Simulation summary

- Ti₂RuAu (space group P4/mmm), Zr incorporated on the Ti sublattice (Zr_Ti), 1 in 16: SevenNet-l3i5 (machine-learned potential) ΔE_sub 0.1 eV
- Sc₄GeTe₄ (space group C2/m), Bi incorporated on the Te sublattice (Bi_Te) (4-fold site), 1 in 24: LDA (remark: doubtful: it includes the strain energy of another functional's geometry) ΔE_sub 1.9 eV